Calculated properties

Task: estimate the r2SCAN result for Cu2AlF5 [#71].
Answer: calculated smallest direct gap 0.795 eV

Task: estimate the HSE06+D3 result for SO2 [#9].
Answer: calculated smallest direct gap 4.686 eV and hole mass (harmonic mean over directions) 4.422 m_e